{"compound": "Cs2CdSi", "space_group": "Cmcm", "method": "PET-OMat-S (machine-learned potential)", "formation energy per atom [eV/atom]": -0.01}
{"compound": "SrPbPI", "space_group": "Pmm2", "method": "rVV10", "cell volume per atom [Å^3/atom]": 44.3}
{"compound": "Nb2V2B3", "space_group": "C2/m", "system": "same cell size and shape as Nb2V2C3", "method": "optB88-vdW", "D(E) averaged from about 0.2 eV below to about 0.2 eV above E_F [states/eV per atom]": 0.402}
{"compound": "Ca2La2Pd2CuAg", "space_group": "Cm", "system": "pressure: 1 GPa", "method": "rev-vdW-DF2", "D(E) averaged from about 0.2 eV below to about 0.2 eV above E_F [states/eV per atom]": 0.682}
{"compound": "BaCuZn3", "space_group": "Pm-3m", "method": "r²SCAN", "Poisson's ratio from the Hill-averaged bulk and shear moduli": 0.274, "longitudinal acoustic velocity (polycrystalline average) [km/s]": 3.811, "v_t (polycrystal) [km/s]": 2.126, "θ_D from elastic constants [K]": 252.2}
{"compound": "Ba2CaS3", "space_group": "P-3m1", "method": "TASK", "calculated E_gap [eV]": 3.51}
{"compound": "SnTl2GeP4", "space_group": "Fmm2", "method": "LDA", "D(E) averaged from about 0.2 eV below to about 0.2 eV above E_F [states/eV per atom]": 0.209}
{"compound": "Al3O", "space_group": "P6322", "system": "on the lattice of Sc3O", "method": "SCAN", "D(E) averaged from about 0.2 eV below to about 0.2 eV above E_F [states/eV per atom]": 0.341}
{"compound": "TaNbSi2P2", "space_group": "Pm", "method": "mBEEF", "remark": "doubtful: it includes the strain energy of another functional's geometry", "formation energy per atom [eV/atom]": -0.24}
{"compound": "MgCdS2", "space_group": "Amm2", "method": "r²SCAN-L", "cell volume per atom [Å^3/atom]": 24.9}
{"compound": "SrHfGe2O6", "space_group": "F-43m", "system": "same cell size and shape as SrHfPb2O6", "method": "HSE06", "nearest-neighbor distance averaged over all atoms [angstrom]": 2.207, "average distance from the Ge site to its first coordination shell [angstrom]": 2.632}
{"compound": "ordered AlAs0.5Sb0.5", "space_group": "R3m", "method": "LDA", "bulk modulus [GPa]": 63}